MgIrZn2 [I-4m2]; PBEsol (remark: without LO-TO splitting); top zone-centre optical mode: 320 cm^-1
PdF3 (palladium(II) hexafluoropalladate(IV)) [R-3c, #167]; PBEsol (remark: without LO-TO splitting); top zone-centre optical mode: 528 cm^-1
TiSiO4 [Cmmm], +3% shear strain between [010] and [001]; mBJ; theoretical lowest direct bandgap: 2.156 eV
InAlPAs [R3m], +0.5% biaxial strain in the (0001) plane; GFN1-xTB (tight binding); energy relative to the unstrained structure: 0.431 meV per atom; mean in-plane stress (negative in compression): 0.601 GPa
Zn2Hg4Se5Te [P3m1, #156], +2% biaxial strain parallel to (10-10); HSE06; theoretical energy gap: 0.00 eV
Mg3V2O8 (magnesium orthovanadate) [Cmce, #64], -0.5% biaxial strain parallel to (001); PBEsol; lowest ω_opt(Γ) (< 0 if imaginary): 135.7 cm^-1; relative permittivity εr (electronic contribution, averaged over directions): 3.807; long-wavelength refractive index n∞ averaged over polarisation directions: 1.951
CaAl2SnO6 [R3]; PBEsol; compression modulus: 168 GPa
FrCs3I4 [Cmmm]; r2SCAN; effective mass of electrons: 0.35 m_e
Fr2K2BrCl3 [Pm, #6]; r2SCAN; theoretical energy gap: 4.85 eV
Au-Pd-Sn compound AuPd2Sn [P4/mmm, #123]; PBEsol+DMFT; largest local d moment surviving at long times in the paramagnet: 0.018 μB; instantaneous d-shell moment (maximum over sites): 0.663 μB; QP mass enhancement: 1.020
MgZn2S2Te [P3m1]; HSE06; theoretical lowest direct bandgap: 1.501 eV
Ta-Cu compound Ta2Cu [I4/mmm, #139]; r2SCAN (remark: without LO-TO splitting); top zone-centre optical mode: 205 cm^-1
HfMnPtRh [F-43m]; PET-OMat-S (machine-learned potential); heat of formation: -0.68 eV/atom
LaBi2Sb [C2/m]; PBEsol; cell volume per atom: 29.1 A^3/atom
stannite CZGeSe; PBEsol; heat of formation: -0.34 eV/atom
Ag3AuSe2 [R32]; r2SCAN; hole eff. mass (directional harmonic avg.): 0.796 m_e
Hf3SeS2 [Cmcm]; PBEsol; compression modulus: 153 GPa
PbCd2SeS2 [Cm]; PBEsol; relative permittivity εr (electronic contribution, averaged over directions): 7.021; long-wavelength refractive index n∞ averaged over polarisation directions: 2.650
Hf3FeRh2 [P4/mmm]; PBEsol; compression modulus: 186 GPa
Mg2V2O7 (magnesium pyrovanadate) [P-1, #2], -2% biaxial strain parallel to (010); PBEsol; energy relative to the unstrained structure: 5.129 meV per atom; mean in-plane stress (negative in compression): -3.426 GPa
Ga7N2P4As [R3m, #160]; r2SCAN; cell volume per atom: 18.0 A^3/atom
Sb4S5 [P21]; r2SCAN+D3(BJ) (remark: doubtful); effective mass of electrons: 1.22 m_e
Hf-Mn-Pd compound Hf2MnPd [Fm-3m, #225]; HSE06; theoretical energy gap: 0.00 eV
Y-Pd-Cu compound YPdCu4 [R3m, #160], same cell size and shape as YPdAu4; HSE06; near-Fermi-level density of states (DOS, window half-width ≈ 0.2 eV): 0.420 states/eV per atom
RbPtO6Cl [P312, #149], under uniaxial strain of +1% in the [0001] direction; AM05; theoretical lowest direct bandgap: 1.805 eV
GaAlB2N4 [Cm, #8], -1.6% biaxial strain parallel to (100); HSE06; theoretical energy gap: 5.22 eV
Cd-Ag compound CdAg [P4/nmm, #129]; LDA; heat of formation: -0.05 eV/atom [experimental value: CdAg (Pm-3m): formation enthalpy = -10.9 kJ/mol (298 K)]
LuCoPO [P4/nmm, #129], -1.5% biaxial strain parallel to (001); r2SCAN+rVV10; near-Fermi-level density of states (DOS, window half-width ≈ 0.2 eV): 0.235 states/eV per atom; DOS spin polarization near EF: 39.39 %; largest single-site spin moment (m_max): 0.493 μB; energy relative to the unstrained structure: 5.348 meV per atom; mean in-plane stress (negative in compression): -4.215 GPa
bismuth chromium aluminum oxide Bi2CrAlO6 [R3, #146]; HSE06; density: 8.545 g/cm^3; average nearest-neighbor distance: 1.990 Å; a-axis length: 5.437 Å; c-axis lattice parameter: 13.51 Å; average nearest-neighbor distance at the 6-coordinate Al site: 1.925 Å
cesium rubidium bismuth sulfide CsRbBi2S4 [C2, #5]; RS-DDH; theoretical lowest direct bandgap: 3.314 eV
potassium niobium bismuth oxide K2NbBiO6 [Fm-3m, #225]; LDA (remark: doubtful: it includes the strain energy of another functional's geometry); heat of formation: -2.18 eV/atom
Sc4Sb3S [Cmmm, #65], same cell size and shape as Sc4As3S; HSE06; near-Fermi-level density of states (DOS, window half-width ≈ 0.2 eV): 0.239 states/eV per atom